Simulation summary

| Formula | Symmetry | Method | Remark | Result |
|---|---|---|---|---|
| TaPt | P4/nmm | EAM (force field) | doubtful: it relaxed to a cell whose proportions differ from the given one's by over 8% | Voigt–Reuss–Hill shear modulus 44.76 GPa; Young's modulus E in the Hill approximation 124.6 GPa; C11 215.1 GPa; C12 175.0 GPa; C13 180.2 GPa; C33 219.7 GPa |
| HfTe₄ | P4/mcc | PET-OMat-S (machine-learned potential) | - | Voigt–Reuss–Hill shear modulus 18.71 GPa; Young's modulus E in the Hill approximation 44.25 GPa; C11 68.69 GPa; C12 5.72 GPa; C13 3.70 GPa; C33 48.49 GPa |
| Cs₂PdSe₂ | Pbam | MACE-MPA-0 (machine-learned potential) | - | Voigt–Reuss–Hill shear modulus 11.02 GPa; Young's modulus E in the Hill approximation 28.96 GPa; highest Γ-point phonon frequency of the simulation cell 205.1 1/cm; Poisson's ratio (Voigt–Reuss–Hill average) 0.314; speed of sound (longitudinal, polycrystalline) 2.800 km s⁻¹; vt (polycrystal) 1.457 km s⁻¹ |
| ScNbFeSiGe | Cm | MACE-MPA-0 (machine-learned potential) | - | Voigt–Reuss–Hill shear modulus 69.60 GPa; Young's modulus E in the Hill approximation 178.9 GPa; highest Γ-point phonon frequency of the simulation cell 401.4 1/cm; formation energy referenced to the C2/m phases of ScNbFeSi₂ and ScNbFeGe₂ 7.062 meV per atom; Poisson's ratio (Voigt–Reuss–Hill average) 0.285; speed of sound (longitudinal, polycrystalline) 6.101 km s⁻¹ |
| KNa₂CrO₄ | I4̄2m | PET-OMat-S (machine-learned potential) | - | Voigt–Reuss–Hill shear modulus 18.46 GPa; Young's modulus E in the Hill approximation 47.97 GPa; C11 89.83 GPa; C12 23.39 GPa; C13 32.19 GPa; C33 37.04 GPa |
| Zn₆Se₅Te | P31m | PET-OMAD-S (machine-learned potential) | - | Voigt–Reuss–Hill shear modulus 26.47 GPa; Young's modulus E in the Hill approximation 69.11 GPa; C11 96.43 GPa; C12 45.62 GPa; C13 33.40 GPa; C33 115.5 GPa |
| Rb₃TiCl₆ | R3̄ | PET-OMat-S (machine-learned potential) | - | Voigt–Reuss–Hill shear modulus 4.37 GPa; Young's modulus E in the Hill approximation 11.89 GPa; C11 24.53 GPa; C12 13.48 GPa; C13 8.39 GPa; C33 20.25 GPa |
| Ag8In2Ga | C2/m | MACE-MPA-0 (machine-learned potential) | - | Voigt–Reuss–Hill shear modulus 17.89 GPa; Young's modulus E in the Hill approximation 49.59 GPa; highest Γ-point phonon frequency of the simulation cell 134.2 1/cm; formation energy referenced to the C2/m phases of Ag₈In₃ and Ag₈Ga₃ 2.975 meV per atom; Poisson's ratio (Voigt–Reuss–Hill average) 0.386; speed of sound (longitudinal, polycrystalline) 3.195 km s⁻¹ |
| Ba₂AlSiP | P2₁/m | MACE-MPA-0 (machine-learned potential) | - | Voigt–Reuss–Hill shear modulus 13.68 GPa; Young's modulus E in the Hill approximation 36.52 GPa; Poisson's ratio (Voigt–Reuss–Hill average) 0.335; speed of sound (longitudinal, polycrystalline) 3.873 km s⁻¹; vt (polycrystal) 1.931 km s⁻¹; θD from elastic constants 201.8 K |
| MgHgSe₂ | Cm | r2SCAN | - | Voigt–Reuss–Hill shear modulus 15.25 GPa; Young's modulus E in the Hill approximation 41.46 GPa; Poisson's ratio (Voigt–Reuss–Hill average) 0.360; speed of sound (longitudinal, polycrystalline) 3.498 km s⁻¹; vt (polycrystal) 1.637 km s⁻¹; θD from elastic constants 180.8 K |
| Al₄As₃Sb | Cm | PBEsol | - | Voigt–Reuss–Hill shear modulus 34.86 GPa; Young's modulus E in the Hill approximation 89.00 GPa; Poisson's ratio (Voigt–Reuss–Hill average) 0.276; empirical Vickers hardness estimate 5.264 GPa |
| Y₃Cu₂Au | P4/mmm | r2SCAN | doubtful | Voigt–Reuss–Hill shear modulus 33.53 GPa; Poisson's ratio (Voigt–Reuss–Hill average) 0.317; speed of sound (longitudinal, polycrystalline) 4.063 km s⁻¹; vt (polycrystal) 2.103 km s⁻¹; θD from elastic constants 251.8 K |